Simulation summary

1. Ni2AuSn4 [R-3m], Pd substituting for Sn (10-fold site), 1 in 16: hybrid DFT (HSE06) density of states within about 0.4 eV of the Fermi level 0.294 states/eV per atom
2. UCuC2 [P4/nmm], (100) surface, 3.5 Å film: PBEsol+SOC magnetic moment 0.3 μB per atom
3. orthorhombic Al8 Ir1 Ni2 Rh4 Ru1 [No. 44]: MACE-MPA-0 (machine-learned potential) transverse speed of sound in a polycrystal 3.425 km/s, elastic Debye temperature 481.0 K
4. CsHgBrI2 [P21/m]: HISS electron effective mass 0.50 electron masses
5. tetragonal molybdenum digermanide, Sc substitutional on Ge (ScGe), 1 in every 18 substituted: PET-MAD-S 1.6 (machine-learned potential) substitution energy -0.8 eV
6. Ni1 Pt1, (001)-oriented film, ~8 Å thick, outermost Ni replaced by Ru: DFT (LDA) (remark: doubtful) magnetic moment 0.0 μB per atom
7. monoclinic Ag2 Ba2 Se5 Th1(100) surface [No. 12], 19.0 Å thin film: vdW-DF2 ionization energy 4.6 eV
8. NaScPb2O6 [R3], neutral Pb vacancy (site 1 of 2), 30-atom cell: DFT (LDA) net spin moment of the cell 4 μB, largest spin moment on one atom 1.062 μB
9. Ni2AuAgSn4 [C2/m]: MACE-MPA-0 (machine-learned potential) shear modulus (Hill average) 31.80 GPa, Young's modulus (Hill average) 83.92 GPa, Poisson's ratio (Hill average) 0.320, longitudinal speed of sound in a polycrystal 3.629 km/s, transverse speed of sound in a polycrystal 1.869 km/s, elastic Debye temperature 227.8 K
10. trigonal Cu3 Fr1 S2 [No. 164], neutral Li interstitial (Liᵢ), supercell of 36 atoms: r²SCAN+D3(BJ)-ATM (remark: doubtful) net spin moment of the cell 0.399 μB, largest spin moment on one atom 0.006 μB
11. trigonal Ge1 I6 Mn2 [No. 162], neutral Cu interstitial (Cuᵢ), supercell of 27 atoms: DFT (LDA) (remark: not the ground state) net spin moment of the cell 29 μB, largest spin moment on one atom 4.186 μB
12. tetragonal Al4 Fe1 Mn1 [No. 123], Ni substitutional on Mn (NiMn), 1 in every 4 substituted: PBEsol+DMFT largest lasting moment of a d shell in the paramagnet 1.063 μB, largest instantaneous moment of a d shell 2.075 μB
13. cubic dinickel boride [No. 225], neutral Ni on the B site (NiB), supercell of 24 atoms: DFT (PBEsol) density of states within about 0.4 eV of the Fermi level 0.569 states/eV per atom
14. tetragonal Be1 Cd4 Se5 [No. 82]: DFT (r2SCAN) lattice constant a 9.348 Å, lattice constant c 5.957 Å, density 5.444 g/cm³, mean distance to the nearest neighbour 2.452 Å, mean distance from Se to its nearest neighbour 2.337 Å
15. monoclinic Ba1 S1 Sr2 Te2 [No. 15]: DFT (r2SCAN) (remark: doubtful) electron effective mass 0.41 electron masses
16. fluorite-type platinum dialuminide(311) surface [No. 225], 10.7 Å thin film: DFT (PBEsol) surface energy 1.9 J/m²